Calculations on a neutral S vacancy in wurtzite-stannite Cu2CdGeS4 (Pmn21) with r²SCANh yield a change of the net moment by a vacancy of 0.00 μB. Calculations on a neutral N vacancy defect in Ba6N2SbSn (P-6m2) with r2SCAN yield a change of the net moment by a vacancy of -4.21 μB. Calculations on a neutral N vacancy defect in magnesium hafnium nitride (MgHf3N) (Cmcm) with r2SCAN yield a change of the net moment by a vacancy of 0.00 μB. Calculations on a neutral O vacancy defect in lead titanium oxide (PbTi2O6) (Pbcn) with HSE06 yield a change of the net moment by a vacancy of 0.00 μB. Calculations on a neutral Te vacancy defect in lithium indium telluride (LiIn5Te8) (P-42m) with r²SCAN+rVV10 yield a change of the net moment by a vacancy of 0.00 μB. With r2SCAN, we obtain for a neutral Pt vacancy in Li6Pt2Sn (R-3m) a change of the net moment by a vacancy of 0.00 μB. With r²SCAN+rVV10, we obtain for a neutral Sn vacancy defect in rhodium tin sulfide (RhSnS) (P2_1/c) a change of the net moment by a vacancy of 0.05 μB. Calculations on a neutral Se vacancy in Li2HfSe3 (C2/m) with r²SCAN+rVV10 yield a change of the net moment by a vacancy of 0.00 μB. Calculations on a neutral Zn vacancy defect in ordered Mg0.75Zn0.25S (P-43m) with r2SCAN yield a change of the net moment by a vacancy of 2 μB. Calculations on a neutral Pd vacancy defect in TiPd2Be intermetallic (P4/mmm) with r2SCAN yield a change of the net moment by a vacancy of 0.45 μB. With r2SCAN, we obtain for a neutral Pd vacancy defect in ScPd3Zn2 intermetallic (Cmmm) a change of the net moment by a vacancy of 0.00 μB. Calculations on a neutral N vacancy defect in zirconium tantalum nitride (Zr3TaN4) (Pm-3m) with r2SCAN yield a change of the net moment by a vacancy of 0.00 μB.